Simulation summary

A (11-20) slab of cesium manganese indium chloride (CsMnInCl6) (P312) (13.1 Å thick film) was studied in r²SCAN+rVV10 (remark: doubtful: it includes the strain energy of another functional's geometry), where its γ_surf equals 0.2 J/m^2.

Zn substituting for In (site 4 of 4) in In6P5As (Pmm2) (1 in 12) was studied in PET-OMat-S (machine-learned potential), where its energy of substitution equals 0.4 eV.

A neutral vacancy on the scandium sublattice (8-fold site) in Sc-Cu-Al compound Sc3Cu2Al (P4/mmm) (pure-element reservoirs, 24-atom supercell) was studied in hybrid DFT (HSE06) (remark: doubtful: it includes the strain energy of another functional's geometry), where its formation enthalpy equals 2.3 eV.

delafossite silver nickel oxide (R-3m) was studied in PBEsol+DMFT, where its maximum dynamically screened moment of a d shell in the paramagnetic state equals 1.134 μB, its largest unscreened (instantaneous) d-shell local moment equals 1.559 μB and its quasiparticle mass renormalization equals 3.534.